When WMoN2 in P-6m2, hexagonal (+2.4% biaxial strain parallel to (0001)) is calculated with SCAN, the N(E) within ~0.4 eV of EF is 0.438 states/eV per atom.